## MoAg (P21/m)
PW91 results
density of states within about 0.2 eV of the Fermi level: 0.537 states/eV per atom